Simulation summary

Y2GeMoO8 in I-4 by HSE06 -> a-axis length 5.084 angstrom, c-axis lattice parameter 11.04 angstrom